Calculated properties

Q: What does r²SCAN give for BaZn2O3 (Immm) (gap: HSE06, wavelength: 589, thickness: 500)?
A: The theoretical Kane energy of the transition across the least direct gap is 1.81 eV.

Q: What does r²SCAN give for Mg3SeS2 (Cmc21, orthorhombic) (gap: HSE06, wavelength: 589, thickness: 500)?
A: The theoretical Kane energy of the transition across the least direct gap is 3.95 eV.

Task: estimate the r²SCAN result for ZnIn2SnO6 (Ibca, orthorhombic) (gap: HSE06, wavelength: 589, thickness: 500).
Answer: theoretical Kane energy of the transition across the least direct gap 0.00 eV

Task: estimate the r²SCAN result for Ag2ZnSiTe4 (I-4, tetragonal) (gap: HSE06, wavelength: 589, thickness: 500).
Answer: theoretical Kane energy of the transition across the least direct gap 2.99 eV

Task: estimate the r2SCAN+U+rVV10 result for CrMo7Br16Cl8 (Cm, monoclinic) (gap: HSE06, wavelength: 589, thickness: 500).
Answer: theoretical Kane energy of the transition across the least direct gap 0.01 eV

Q: What does r²SCAN give for SrCaGe (Pnma, orthorhombic) (gap: HSE06, wavelength: 589, thickness: 500)?
A: The theoretical Kane energy of the transition across the least direct gap is 2.14 eV.

Q: What does r²SCAN give for CsSrP (P4/nmm) (gap: HSE06, wavelength: 589, thickness: 500)?
A: The theoretical Kane energy of the transition across the least direct gap is 0.57 eV.

Task: estimate the r²SCAN result for SrPbLa8Si6O26 (P3, trigonal) (gap: HSE06, wavelength: 589, thickness: 500).
Answer: theoretical Kane energy of the transition across the least direct gap 0.04 eV

Task: estimate the r²SCAN result for Mg15SnB144N16 (R3m) (gap: HSE06, wavelength: 589, thickness: 500).
Answer: theoretical Kane energy of the transition across the least direct gap 0.00 eV

Task: estimate the r²SCAN result for stannite copper magnesium tin sulfide (gap: HSE06, wavelength: 589, thickness: 500).
Answer: theoretical Kane energy of the transition across the least direct gap 1.59 eV

Q: What does r²SCAN give for MnGa2S4 (I-4) (gap: HSE06, wavelength: 589, thickness: 500)?
A: The theoretical Kane energy of the transition across the least direct gap is 0.81 eV.

Q: What does r²SCAN give for Mg2Mn2Ta2O9 (P-3c1, trigonal) (gap: HSE06, wavelength: 589, thickness: 500)?
A: The theoretical Kane energy of the transition across the least direct gap is 0.00 eV.